We ran r2SCAN+rVV10//rev-vdW-DF2 on the dissociation of adsorbed Ni(CO)3 into adsorbed Ni(CO)2 and CO on Ni/Si-terminated NiSi(010) (lattice parameters b < a < c) (remark: the same calculation in rev-vdW-DF2 missed its lab check) and found that its activation barrier relative to the adsorbed reactant is 0.15 eV.